NiSO [R3m] by DFT-LDA → calculated energy band gap 0.0 eV